Calculated properties

According to DFT-HSE06, Na$_{2}$Ta$_{2}$SeS$_{3}$ (P3m1) has a calculated band gap of 0.99 eV. According to DFT-HSE06, Tl$_{3}$Pu$_{2}$HfSe$_{6}$ (C2/m) has a calculated band gap of 0.37 eV.